Simulation summary

Cs2CdSnTeSe3 (Cmm2) | LDA | computed band gap: 1.42 eV